{"formula": "PtSbAs", "sg": "P2_1/c", "xc": "SevenNet-l3i5 (machine-learned potential)", "bulk modulus B [GPa]": 108}
{"formula": "ZrTi3Ni4Ge4", "sg": "P-43m", "xc": "r2SCAN meta-GGA", "bulk modulus B [GPa]": 156}
{"formula": "AgY5SeS3", "sg": "Cm", "xc": "PET-MAD-S 1.6 (machine-learned potential)", "bulk modulus B [GPa]": 79}
{"formula": "mu-phase Ni6Ta7", "xc": "MACE-MPA-0 (machine-learned potential)", "bulk modulus B [GPa]": 216}
{"formula": "Mn2TiO6", "sg": "P-31m", "xc": "MACE-MPA-0 (machine-learned potential)", "remark": "not the ground state", "bulk modulus B [GPa]": 188}
{"formula": "Ni6VNb", "sg": "P-6m2", "xc": "HSEsol", "bulk modulus B [GPa]": 253}
{"formula": "HgCdSSe", "sg": "Cm", "xc": "Stillinger-Weber (force field)", "bulk modulus B [GPa]": 59}
{"formula": "NiPt5Fe4", "sg": "P4/mmm", "xc": "r2SCAN meta-GGA", "bulk modulus B [GPa]": 219}
{"formula": "InBi3Te6", "sg": "Cmc2_1", "xc": "PET-OMat-S (machine-learned potential)", "bulk modulus B [GPa]": 23}
{"formula": "W2V2TaSi10", "sg": "I4/mmm", "xc": "GGA-PBEsol", "bulk modulus B [GPa]": 205}
{"formula": "PbMgBr4", "sg": "P2/m", "xc": "MACE-MPA-0+D3(BJ) (machine-learned potential)", "bulk modulus B [GPa]": 16}
{"formula": "NaCuAgPS4", "sg": "I-4", "xc": "BEEF-vdW", "bulk modulus B [GPa]": 45}
{"formula": "RbK5AsBi", "sg": "P-6m2", "xc": "MACE-MPA-0 (machine-learned potential)", "bulk modulus B [GPa]": 12}
{"formula": "AuAg7Ge2Sb", "sg": "Cm", "xc": "r2SCAN meta-GGA", "bulk modulus B [GPa]": 92}
{"formula": "BiSc2Y2Te3", "sg": "Cmmm", "xc": "PET-MAD-S 1.6 (machine-learned potential)", "bulk modulus B [GPa]": 60}
{"formula": "SnY2Te4", "sg": "C2/m", "xc": "PET-MAD-S 1.6 (machine-learned potential)", "bulk modulus B [GPa]": 28}
{"formula": "TaW3Se6Te2", "sg": "Pmm2", "xc": "rVV10", "bulk modulus B [GPa]": 47}
{"formula": "CuLa2Si2", "sg": "C2/m", "xc": "GGA-PBEsol", "bulk modulus B [GPa]": 75}
{"formula": "CoAg2Cu", "sg": "P3m1", "xc": "MACE-MPA-0 (machine-learned potential)", "bulk modulus B [GPa]": 112}
{"formula": "AlAg3Cu2Co2", "sg": "P4mm", "xc": "EAM (force field)", "remark": "doubtful: it relaxed to a cell whose proportions differ from the given one's by over 8%", "bulk modulus B [GPa]": 128}
{"formula": "Au8AgZn6", "sg": "R-3", "xc": "PET-OMat-S (machine-learned potential)", "bulk modulus B [GPa]": 88}
{"formula": "AgRh2Si", "sg": "P4/mmm", "xc": "MACE-MPA-0 (machine-learned potential)", "bulk modulus B [GPa]": 149}
{"formula": "HgCdMg3SeTe4", "sg": "Cm", "xc": "HSE06 hybrid DFT", "bulk modulus B [GPa]": 39}
{"formula": "ScRbF2Cl2", "sg": "P4/mmm", "xc": "r2SCAN meta-GGA", "bulk modulus B [GPa]": 46}
{"formula": "Nb2FeNiSn2", "sg": "I-42d", "xc": "GGA-PBEsol", "bulk modulus B [GPa]": 167}
{"formula": "Ag3PtMg2O6", "sg": "C2/m", "xc": "GGA-PBEsol", "bulk modulus B [GPa]": 126}
{"formula": "In3AlGa2Sb6", "sg": "P31m", "xc": "GGA-PBEsol", "bulk modulus B [GPa]": 46}
{"formula": "ZrMgK2Se4", "sg": "P2/m", "xc": "GGA-PBEsol", "bulk modulus B [GPa]": 42}
{"formula": "AlCrGaInO6", "sg": "R3", "xc": "SevenNet-l3i5 (machine-learned potential)", "bulk modulus B [GPa]": 191}
{"formula": "InPd2RuMg3Ge2", "sg": "Amm2", "xc": "GGA-PBEsol", "bulk modulus B [GPa]": 106}
{"formula": "Ir5CrTi6", "sg": "Cmmm", "xc": "PET-OMat-S (machine-learned potential)", "bulk modulus B [GPa]": 210}
{"formula": "Mo2SSe2Te", "sg": "Cm", "xc": "rVV10", "bulk modulus B [GPa]": 47}